## La2NiAuGe4 (space group Amm2)
PBEsol results
mass per unit volume: 8.484 g/cm3
mean NN distance: 2.612 Å
lattice parameter a: 4.327 Å
unit-cell parameter b: 4.326 Å
unit cell dimension c: 17.23 Å
average Au-site bond length (5 nearest neighbors): 2.583 Å

## Fe3Au8 (space group C2/m)
r²SCAN results
mass per unit volume: 16.12 g/cm3
mean NN distance: 2.774 Å
lattice parameter a: 9.172 Å
unit-cell parameter b: 3.979 Å
unit cell dimension c: 10.17 Å
∠(a, c) of the conventional cell: 104.6 deg

## Ag2SbAlTe4 (space group C2)
HSE06 results
mass per unit volume: 5.332 g/cm3
mean NN distance: 2.723 Å
lattice parameter a: 6.508 Å
unit cell dimension c: 12.87 Å
average Al-site bond length (4 nearest neighbors): 2.633 Å

## SmAgO3 (space group Pm-3m)
PBEsol results
mass per unit volume: 7.979 g/cm3
mean NN distance: 2.163 Å
lattice parameter a: 3.994 Å
average Ag-site bond length (6 nearest neighbors): 1.997 Å